Computed values

HSE06 run on TiRh7 (space group Fm-3m) finished: computed band gap = 0.00 eV
r2SCANh run on K2AlH5 (space group P4/mmm) finished: computed band gap = 3.32 eV
CAM-B3LYP run on HfSn2GeO8 (space group Pmmm) finished: computed band gap = 6.24 eV
B3PW91 run on In3P2N (space group P3m1) (remark: doubtful: the run may have ended in a false, metastable or unconverged electronic or spin state) finished: computed band gap = 0.32 eV
HSE12s run on ZrNi2Si2 (space group I4/mmm), -2.25% equibiaxial strain in (110), other strain components zero finished: computed band gap = 0.00 eV
HSE06 run on Pb3Sn2SeTe4 (space group R-3m) finished: computed band gap = 0.64 eV
PBEsol+D3 run on Rb4AuI3 (space group Cmmm), at p = 2 GPa finished: computed band gap = 3.35 eV
r2SCAN run on K4H2ClBr (space group P2/m), (001) plane strained biaxially by -3% finished: computed band gap = 4.14 eV
SCAN run on GeSi2 (space group P-3m1), at p = 1 GPa finished: computed band gap = 0.74 eV
HSE06 run on ordered Hf0.75Zr0.25N (space group Cmmm) finished: computed band gap = 0.00 eV
HSE06 run on Na2SrPbCl6 (space group R3) finished: computed band gap = 5.38 eV
optB88-vdW run on Na2LiRhH6 (space group P-3m1) finished: computed band gap = 2.80 eV
SCAN run on NbHf3C4 (space group Pmmm) finished: computed band gap = 0.00 eV
SCAN run on Ta2AlGaB2 (space group Pm) finished: computed band gap = 0.00 eV
HSE06 run on Pt3Se8 (space group R-3) finished: computed band gap = 0.00 eV
HISS+SOC run on Zr2GaSb3 (space group P-4m2), sheared by +3.6% between the [100] and [001] axes finished: computed band gap = 0.00 eV
HSE06 run on SrAg2Al (space group R3m), keeping the SrAg2Zn lattice finished: computed band gap = 0.00 eV
LAK run on ScRhCuSi (space group F-43m) finished: computed band gap = 0.00 eV
GW (G0W0@PBEsol) run on MgCN2 (space group P63/mmc) finished: computed band gap = 6.11 eV
MS1 run on SrAg2Se2 (space group P-3m1), keeping the SrAg2S2 lattice finished: computed band gap = 0.97 eV
GW (G0W0@r2SCAN) run on NaAg2GaCl6 (space group R3) finished: computed band gap = 4.37 eV
HSE06 run on CaLaTi4Ir6 (space group I4/mmm) finished: computed band gap = 0.00 eV
N12-SX run on ScRhIr2 (space group P4/mmm) finished: computed band gap = 0.00 eV
HSE06 run on ordered Lu2S2Te0.5Se0.5 (space group C2/m) finished: computed band gap = 2.60 eV